| Crystal | Space group | System | Method | Remark | Result |
|---|---|---|---|---|---|
| amorphous 2:1:3 indium-gallium-zinc oxide | - | O atom (bonded to 1 In and 2 Ga; 3.31 Å from the defect) at interstitial H (charge -1; as a hydroxyl; nearest metals Zn at 2.3 Å, Zn at 2.4 Å, Ga at 2.7 Å, Zn at 2.9 Å and Ga at 3.0 Å) | DFT-r2SCAN | such values missed their lab check; a learned potential made the glass; it may ionize in a larger cell; metals trap two of the electrons, and in HSE06 such forms are almost never as stable as charge +1 | ¹⁷O quadrupole coupling C_Q (eQV_zz/h) 4.85 MHz; asymmetry ηQ of the quadrupole coupling tensor 0.29 |
| the gas-phase ion-pair formation e⁻ + SbMe2(NHtBu) → SbMe2⁻ + NHtBu⁺ (rearranged) + e⁻ | - | - | PBE0-D3(BJ)//ωB97X-D3(BJ) | not checked against measurements | minimum energy thermochemically required for the reaction at 0 K 6.61 eV |
| amorphous In-Ga-Zn oxide (In:Ga:Zn = 3:1:2) | - | O atom (bonded to 1 In and 2 Ga; 2.80 Å from the defect) at an O vacancy holding two H (charge 0; as two H on metals; the missing O was bonded to 2 In, 1 Ga and 1 Zn; nearest metals In at 2.0 Å, In at 2.2 Å, Ga at 2.3 Å, Zn at 2.8 Å and Ga at 3.3 Å) | DFT-r2SCAN | not checked against measurements; a learned potential made the glass; includes a lasting rearrangement of the glass; with the core hole its sign may differ | ΔEB(O 1s, initial state) with respect to the pristine-film O average 0.25 eV; O 1s binding energy shift without final-state effects, relative to the same atom in the absence of the defect 0.20 eV |
| gaseous BCl2(dmp) | - | name: dichloro(3-dimethylaminopropyl)borane | binary-encounter-Bethe (BEB) theory on G0W0 levels//ωB97X-D3(BJ) | not checked against measurements | energy of the electron-impact ionisation cross-section maximum 72 eV |
| abstraction SiH(CH₃)₃(g) + Br(g) → Si(CH₃)₃(g) + HBr(g) | - | - | ωB97X-D3(BJ) | - | ΔrS(298 K, 1 bar) 29.4 J/(mol K); zero-point vibrational energy contribution to the heat of reaction -8.2 kJ/mol |
| iridium oxide | No. 136 | Fe diffusing by the vacancy mechanism, substitutional on the Ir site, paired with V_Ir | DFT-r2SCAN | this method missed its lab check; a saddle isn't fully relaxed; a lower path may be missing | activation energy of diffusion at a fixed vacancy concentration 4.91 eV |
| aqueous oxidation of the Ge-Ge bond of Ge(OGeH3)2(GeH3)-GeH3 (a cluster model of germanium under its native oxide) by H2O2 | - | stepwise oxidation mechanism, 3 additional explicit waters, etchant concentration 1 mol/L | ωB97M-V/SMD//B3LYP-D4 | this method missed its lab check; the change with temperature is unreliable; ωB97M-V's barriers for Ge and SiGe are far above those from measured etch rates | activation free energy at 80 °C (largest rise from the reactants or any earlier minimum) 142.9 kJ/mol; log10(k_Eyring/s⁻¹) per bond at 80 °C with 1 mol/L etchant -8.3 |
| bimolecular gas-phase exchange HfF₄ + SiCl(CH₃)₃ → HfClF₃ + SiF(CH₃)₃ | - | - | transition-state theory with Eckart tunneling on r2SCAN-D4//ωB97X-D3(BJ) | not checked against measurements | log10(k∞/cm³ molecule⁻¹ s⁻¹) at 100 °C -18.9; log10(k∞/cm³ molecule⁻¹ s⁻¹) at 200 °C -17.9; log10(k∞/cm³ molecule⁻¹ s⁻¹) at 300 °C -17.3; log10(k∞/cm³ molecule⁻¹ s⁻¹) at 400 °C -16.8 |
| Al1 Mo3 | No. 223 | vanadium substituting for Mo, element-rich limits at μi = μi(pure element) or where a vacancy formation energy reaches zero, other compounds neglected | PBEsol on r2SCAN geometries | not checked against measurements | defect formation energy of dissolved V, Mo-rich chemical potentials, bulk V reference -0.14 eV; defect formation energy of dissolved V, Al-rich chemical potentials, bulk V reference -0.46 eV |
| monoclinic hafnium oxide | No. 14 | Ca substituting for Hf next to Nb substituting for Hf, charge -2, spin 1/2, about C1 symmetry, nucleus: Nb with 7 O at 1.95 to 2.27 Å, part of the defect and with the most spin | PBEsol on HSE06 geometries | transition-metal guests' couplings missed their lab check; much of the isotropic part may be the PAW potential's error; the PAW potential put a test molecule's isotropic part far off; the orbital term is left out, and may be large | isotropic part of the ⁹³Nb hyperfine tensor -143 MHz |
| bare Co(0001) | - | Br atom (bonded to 3 Co of the surface; one of 2 alike) of reacted Br2 (split into 2 × Br (on Co)), coverage 1.19 per nm² | RPBE ΔSCF on r2SCAN+rVV10 geometries | other products may be lower | EB(Br 3d5/2) (EF = 0, calibrated to one experimental line) 69.12 eV |
| gas-phase protolysis Si(CH3)3(N(CH3)2) + CH3C(O)OH → Si(CH3)2(N(CH3)2)(OC(CH3)(O)) + CH4 | - | - | ωB97X-D3(BJ) | - | Si–C interatomic distance for the bond that reacts in the first reactant 1.87 Å; MBO(Si–C) for the reacting bond in the first reactant 1.13; Hirshfeld charge of Si in the first reactant 0.41 e; R_H–O (reacting bond in reactant 2) 0.97 Å; H–O Mayer bond order in the second reactant (reacting bond) 0.95 |
| amorphous In-Zn mixed oxide with a molar In-to-Zn ratio of 1:3 | - | H atom (neighbours Zn at 1.59 Å (which has 3 O), Zn at 1.68 Å (3 O), In at 2.40 Å (4 O); nearest O at 2.49 and 2.56 Å) at an O vacancy holding one H (charge -1; as H on metal; the missing O was bonded to 1 In and 3 Zn; nearest metals In at 1.7 Å, Zn at 1.9 Å, Zn at 2.0 Å, Zn at 2.2 Å and Zn at 3.1 Å) | DFT-r2SCAN | such values missed their lab check, which had only other elements; a learned potential made the glass; it may ionize in a larger cell; metals trap two of the electrons, and in HSE06 such forms are almost never as stable as charge +1 | ²H QCC (C_Q) 0.092 MHz; asymmetry ηQ of the quadrupole coupling tensor 0.20 |
| wurtzite beryllium oxide | - | H in an interstitial position, total magnetization (μB): 0 for q = +1, 1 for q = 0, metastable minimum for q = +1 | DFT-r2SCAN | one charge is never the lowest (negative U); one vibration describes it poorly; from an extrapolated curve; such values missed their lab check | SHR in charge state 0, from the geometry of charge state +1 38 |
| one bromine atom on suspended monolayer 1H-MoS₂ with a single top-side sulfur vacancy | - | - | rev-vdW-DF2 on r2SCAN+rVV10 geometries | r2SCAN+rVV10 missed the one such barrier measured; bonds of the sheet break open; the atom probably desorbs more easily than it passes; partly strain, at r2SCAN+rVV10's lattice constant | activation energy for crossing the sheet downward from its landing site 7.74 eV; penetration barrier from the landing site, approaching from below 6.01 eV |
| reaction CH2C* → CH2* + C* on Al-terminated D023-ZrAl3(110) | - | - | harmonic transition-state theory on optB88-vdW//rev-vdW-DF2 | the same calculation in rev-vdW-DF2 missed its lab check on barriers | lg(k_fwd/s⁻¹) at 200 °C -3.3; lg(k_fwd/s⁻¹) at 300 °C -0.4; lg(k_fwd/s⁻¹) at 400 °C 1.6; log10 of the backward rate constant in site⁻¹ s⁻¹ at 300 °C and unit coverages -0.8 |